Simulation summary

Compound; Symmetry; Case; Functional; Remark; Result
amorphous Ga-Zn-O with Ga:Zn = 2:1; -; "O atom (bonded to 2 Ga and 1 Zn; 3.91 Å from the defect) at interstitial H (charge +1; as a hydroxyl; nearest metals Zn at 2.3 Å, Ga at 2.4 Å, Zn at 2.8 Å, Ga at 3.0 Å and Ga at 3.1 Å)"; DFT (r2SCAN); "not checked against measurements; a learned potential made the glass; without the cell's charged background, about 0.2 eV higher per unit of positive charge; with the core hole its sign may differ"; "initial-state contribution to the O 1s binding energy shift from the average over O atoms in the defect-free film -0.06 eV; O 1s binding energy shift in the initial-state approximation, relative to the same atom without the defect -0.01 eV"
TiN film grown by thermal ALD from successive TiI₄, NH₃ and H₂ exposures, in that order, on N/Ti-terminated TiN(100); -; doses: 10 Pa for 2 s then 100 Pa for 10 s then 100 Pa for 10 s, with 5 s purges; a mean-field microkinetic model on optB88-vdW//rev-vdW-DF2 (worse than guessing on published processes); "this model missed its lab check; the model lacks some of a nitride's states, so a lack of growth may be false; no growth of TiN; that may be false, as this functional puts deposition too far uphill"; "net number of N atoms deposited per unit area per cycle at 400 °C 0.00 atoms/nm²; net number of Ti atoms deposited per unit area per cycle at 400 °C 0.00 atoms/nm²"
amorphous In-Ga-O with In:Ga = 2:1; -; In atom (bonded to 5 O at 2.12 to 2.21 Å), defect-free quenched configuration #6; DFT (r2SCAN); "such values missed their lab check, which had only other elements; a learned potential made the glass"; "quadrupole coupling constant C_Q of ¹¹⁵In 372 MHz; quadrupolar asymmetry parameter ηQ 0.21"
bare Ru(0001); -; C atom (bonded to 3 H and C) of intact adsorbed BuPO3H2, coverage 0.63 per nm²; RPBE ΔSCF on r²SCAN+rVV10 geometries; its lab check passed, but had no case like this; BE(C 1s) relative to the Fermi edge with single-line experimental calibration 284.30 eV
cubic carbon (C); No. 227; B substituting for C at an undissociated 60° dislocation, Burgers vector 1/2⟨110⟩, line along ⟨110⟩, glide plane (111), core structure: glide set, with a 5/7 ring and its core atoms paired along the line, one defect per 10.1 Å of line; DFT (r2SCAN); this method missed its lab check in Si; "dislocation binding energy for a Fermi level 0.06 eV above the valence band maximum, positive if attractive 1.38 eV; dislocation binding energy for a Fermi level 3.38 eV above the valence band maximum, positive if attractive 1.38 eV"
amorphous HfO₂ on an amorphous SiO₂ substrate; -; "O vacancy with added 2 F (charge 0; 0.8 Å into the amorphous HfO2 from the interface; nearest its centre are F at 0.9 Å, F at 1.3 Å and Hf at 1.8 Å) in a stack"; PBEsol on HSE06 geometries; "atoms' shifts narrowly missed their lab check; one small model of the interface; includes a wider rearrangement of the stack"; "defect-induced chemical shift of the oxygen 1s binding energy (initial state, one atom, 2nd highest value among 3 environments at 3.6 Å from the defect centre) -0.15 eV; defect-induced chemical shift of the oxygen 1s binding energy (initial state, one atom, highest value among 3 environments at 3.6 Å from the defect centre) 0.05 eV; change in initial-state Hf 4f binding energy caused by the defect at one atom 3.7 Å from its centre 0.11 eV; change in initial-state O 1s binding energy caused by the defect at one atom 4.1 Å from its centre -0.20 eV; change in initial-state Si 2p binding energy caused by the defect at one atom 4.1 Å from its centre -0.13 eV; change in initial-state Si 2p binding energy caused by the defect at one atom 4.2 Å from its centre 0.51 eV"
an extra Mo atom in amorphous Al3O3N; -; charge +2, Fermi level at mid-gap, mean over cells' lowest sites; HSE06 on r²SCAN geometries; "not checked against measurements; a learned potential made the glass"; solution energy (atomic Mo reference) -2.59 eV
reaction HCN* → CH* + N* on Si-terminated NbSi₂(10-12) precovered with 2.0 N per nm²; -; surface cell area 1.53 nm²; harmonic transition-state theory on rev-vdW-DF2; "this method missed its lab check on clean surfaces' barriers; the surface itself rearranges; the search may have missed a lower arrangement of the layer; any barrier to entering the layer is left out"; decadic logarithm of the reactive sticking coefficient at 300 °C in the absence of blocking by the layer 0.0
a-HfOF₂; -; reaction Hf* + F* + Sn(acac)2(g) → Hf(acac)* + SnF(acac)(g) at a top Hf atom (originally bonded to 6 F), 1.39 nm² surface cell; HSE06-D3(BJ)//r²SCAN+rVV10; "not checked against measurements; one site of one small amorphous model"; reaction energy ΔE for taking up the ligand -0.89 eV
shorted parallel-plate capacitor made of (0001)-oriented WZ Al₀.₆₇Sc₀.₃₃N and (111)-oriented, titanium-terminated TiN electrodes; -; 8 cation planes thick, ordered alloy with zigzag chains of the rarer cation, rock-salt TiN strained to fit the film, abrupt single-domain model, with 1/3 N removed and 1/3 O added for each outermost cation at its top interface, polarized away from the top interface, at the interface that the polarization points toward; r²SCAN+rVV10; "not checked against measurements; the electrode is strained by up to 5.6%"; "film–electrode spacing, measured from the outermost cations to the first electrode plane 2.60 Å; buckling of the first electrode layer 0.21 Å; Bader charge per unit area of the electrode half nearer the interface 0.00 e/nm²; average net Bader charge of the outermost N in the film -2.23 e; max. height of film N above the film's terminating cation layer -0.53 Å"
unsupported 6-cation-layer Hf₀.₅Zr₀.₅O₂ (-111) slab cleaved from the monoclinic P21/c phase; -; Hf and Zr in alternate planes, 2×1 cell, bare, doped with 2 La for Hf and 1 O vacancy per 88 Å² cell, dopants in the outermost cation layer; one-shot HSE06 on r²SCAN+rVV10 orbitals and geometries; the same calculation in r2SCAN+rVV10 missed its lab check; seg. energy w.r.t. mid-film (negative means favorable) -1.778 eV per La
substitutional Mo on Ti sites at the (113) twin boundary in C54 TiSi₂; -; 1.4 nm⁻² solute, setting a < b < c; RPBE; "not checked against measurements; the solute's site lies off the boundary plane"; segregation energy from the same sort of site in bulk TiSi₂ (negative if bound) at the most stable site -0.05 eV
fragmentation of surface-bound Al(CH₃)₂Cl into surface-bound Al(CH₃)Cl and CH₃ on Al₃Sc(111) with Al/Sc termination and a pre-existing Sc adlayer of 10.3 atoms nm⁻²; -; surface cell area 1.16 nm²; harmonic transition-state theory on optB88-vdW//rev-vdW-DF2; "the same calculation in rev-vdW-DF2 missed its lab check on clean surfaces' barriers; the surface itself rearranges; the program warned about an electronic state; an adsorbed state may be short-lived; it may split as it lands; the barrier may be too high, as the path starts above the reactants' lowest state; may be too fast, as any rise to the separated fragments isn't counted"; "log10 of the forward rate constant in s⁻¹ at 200 °C 6.3; log10 of the forward rate constant in s⁻¹ at 300 °C 7.6; log10 of the forward rate constant in s⁻¹ at 400 °C 8.4"
amorphous SiO_x network with stoichiometry x = 1.75 (represented by Si₄₀O₇₀); -; one NH3 molecule, at one cell's bottleneck, in a ring of 8 Si and 7 O atoms, centred 2.39 Å from the nearest atom of the undisturbed glass, closest contact H to O 1.98 Å; PBE0-D3(BJ) on r²SCAN+rVV10 geometries; "not checked against measurements; the glass is a bond-switching model"; "activation energy for permeation, from the gas phase to the top of the easiest path through the glass 0.26 eV; overall diffusion barrier along the optimal minimum-energy path (MEP) through the glass, referenced to the lowest-energy site 0.89 eV"
monoclinic zirconia; -; pair made of a Si-on-Zr substitution and a F-on-O substitution, charge 0, spin 1/2, on the O site with 4 Zr at a mean 2.21 Å, about C1 symmetry, nucleus: O with 1 Si at 1.67 Å and 2 Zr at 2.13 to 2.20 Å, 1.67 Å from the atom with the most spin; hybrid DFT (HSE06); this charge is never the stable one; "¹⁷O Fermi contact term -55.3 MHz; ¹⁷O anisotropic HFCC A_aniso (A∥ = A_iso + 2A_aniso) -10.1 MHz; nuclear quadrupole coupling constant of ¹⁷O -2.91 MHz; electric field gradient asymmetry parameter 0.56; atomic spin population (Voronoi partitioning) 0.061 electrons; s contribution to the site's PAW-sphere spin magnetisation 0.006 electrons"
interstitial Ti in amorphous Al₂O₃; -; averaged over cells with only the lowest-energy site of each counted; r²SCAN+rVV10 on r²SCAN geometries; "not checked against measurements; a learned potential made the glass; charge or spin leaves the guest in some cells"; "(2+/+) level relative to the valence band maximum 3.37 eV; (+/0) level relative to the valence band maximum 3.93 eV"
HCOOH* → HCOO* + H* step on iridium(111) carrying 2.5 preadsorbed N,N'-dimethylacetamidinate (Me-amd) ligands per nm²; -; 1.61 nm² cell, Me-amd: N,N'-dimethylacetamidinate; rev-vdW-DF2; "this method missed its lab check on clean surfaces' barriers; the barrier may be too high, as the path starts above the reactants' lowest state"; "intrinsic activation energy of the surface step, from the adsorbed reactant 0.39 eV; activation energy of the reverse reaction from the separately adsorbed products 0.87 eV"
amorphous InGaZnO₄ generated with a cooling rate of 3 K/ps; -; "Ga atom (bonded to 4 O; 3.27 Å from the defect) at interstitial H (charge -1; as H on metal; nearest metals Zn at 1.6 Å, Ga at 1.7 Å, Zn at 3.0 Å, Ga at 3.2 Å and In at 3.3 Å)"; HSE06 on r²SCAN geometries; "such values missed their lab check; a learned potential made the glass; usually not the lowest form at this charge"; gallium-71 quadrupolar coupling C_Q 29.1 MHz
cubic palladium (Pd); No. 225; interstitial P, most favorable position, P 6-fold coordinated by Pd, with respect to P in gaseous P2; r²SCAN+rVV10 on rescaled r²SCAN geometries; "not checked against measurements; run without spin, though r2SCAN would give the crystal moments"; "dissolution energy neglecting zero-point vibrations -2.32 eV; solution energy including r2SCAN zero-point energy -2.27 eV"
a-InGaZnO (In:Ga:Zn = 2:1:1); -; "Zn atom (neighbours O at 1.89, 1.91 and 2.06 Å; H at 1.66 Å; nearest metal In at 2.88 Å; 1.66 Å from the defect) at an O vacancy with one H 3.4 Å away (charge -1; as H on metal; the missing O was bonded to 3 In and 1 Zn; the metals nearest to the vacant site are Ga at 1.6 Å, In at 1.7 Å, In at 2.4 Å, Zn at 3.0 Å and In at 3.6 Å)"; LAK ΔSCF on r²SCAN geometries; "not checked against measurements; a learned potential made the glass; metals trap two of the electrons, and in HSE06 such forms are almost never as stable as charge +1; without the cell's charged background, about 0.2 eV higher per unit of positive charge"; Zn 2p BE shift vs. mean Zn BE of the defect-free film 0.00 eV
baddeleyite-type hafnium oxide; -; pair made of a Zr-on-Hf substitution and a F-on-O substitution, charge 0, spin 1/2, on the O site with 3 Hf at a mean 2.08 Å, about C1 symmetry, nucleus: Zr with 6 O at 2.13 to 2.27 Å and 1 F at 2.22 Å, part of the defect and with the most spin; DD-PBE0 on HSE06 geometries; "not checked against measurements; the sign means little, as η is near 1"; ⁹¹Zr quadrupole coupling constant CQ -35.3 MHz
bare Ta(110); -; ordered monolayer of the alcohol C12H26O (R-OH → RO* + ½ H2, R = dodecyl), 4.35 molecules per nm², 1 per cell; rev-vdW-DF2; this kind of calculation missed its lab check; d_SAM (top uncoated-surface atom to top adsorbate atom, excl. H) 13.7 Å
RuAl(110) with 9.0 F per nm² on its terrace; -; etch step *RuF4 + *F → RuF5(g) (the Ru is an adatom, and takes F from the terrace), 1.00 nm² cell; RPBE//r²SCAN+rVV10; "not checked against measurements; includes a rearrangement of the surface; its electronic state is in doubt; other bonds change too; r2SCAN+rVV10's magnetism here may be an artefact"; "barrier height measured from the initial state of the reaction path 0.53 eV; Ea,rev (from the adsorbed products) 0.00 eV"
gaseous SnH2(NH3); -; name: amminedihydridotin; binary-encounter-Bethe (BEB) theory on Hartree-Fock orbitals with an ωB97M-V threshold; this method missed its lab check; peak electron-impact total ionization cross section (TICS) 8.93 Å²